First-principles data

r2SCAN gives tetragonal CaPd₈Pt₄ (space group I4/mmm) an E_form of -0.22 eV/atom.

r2SCAN gives tetragonal Al₄Au₂GeLa (space group P4/nmm) an E_form of -0.68 eV/atom.

r2SCAN predicts that HfZrPd3 (space group C2/m) has an E_form of -0.68 eV/atom.

r²SCAN+rVV10 gives monoclinic Rb₂Se₆TiY₂ (space group C2/m) an E_form of -1.79 eV/atom.

r²SCAN+rVV10 gives Y6ZnSe4 (space group Cmcm) an E_form of -1.57 eV/atom.

r²SCAN+U predicts that orthorhombic CoGdKO₃ (space group Cmcm) has an E_form of -2.29 eV/atom.

r2SCAN gives tetragonal Cu₃O₄Si (space group I4̄2m) an E_form of -1.37 eV/atom.

r2SCAN predicts that tetragonal Al₉LaPd₂ (space group I4₁/amd) has an E_form of -0.50 eV/atom.

r2SCAN gives Sc4Pd15In (space group P4/mmm) an E_form of -0.79 eV/atom.

r2SCAN gives monoclinic GeP₂S₃Y₆ (space group C2/m) an E_form of -2.00 eV/atom.

r2SCAN predicts that Ca2Ir2ZnSn3 (space group Cm) has an E_form of -0.57 eV/atom.

r²SCAN+rVV10 predicts that monoclinic CsI₄LiSr (space group P2₁/m) has an E_form of -1.73 eV/atom.

r²SCAN+rVV10 predicts that SnGe3I8 (space group R-3m) has an E_form of -0.35 eV/atom.

r²SCAN+rVV10 gives Y5Rh2Te2 (space group Cmce) an E_form of -1.11 eV/atom.

r2SCAN predicts that tetragonal CoNi₉Ti₂ (space group P4/mmm) has an E_form of -0.28 eV/atom.

r2SCAN gives rhombohedral Al₃GeMg₂ (space group R3̄m) an E_form of 0.02 eV/atom.